Computed values

HSE06 ΔSCF on r2SCAN+rVV10 geometries run on hydroxylated (010) surface of β-Ga2O3 with OH densities of 5.8 nm⁻² (terminal) and 5.8 nm⁻² (bridging), surface Ga atom (bonded to 5 O, and to O of the adsorbate; 1.8 Å below the adsorbate-free surface's top heavy atom) beside the adsorbed product of the step O-GaEt2* + H2O → O-GaEt(OH)* + C2H6 (earlier: GaEt3 binds at O-H and loses Et as C2H6), coverage 0.73 per nm² (remark: its lab check passed, but had no case like this; the product may have lower forms) finished: gallium 2p3/2 core-electron binding energy shift (ΔCEBE) from the same level in the substrate = -0.20 eV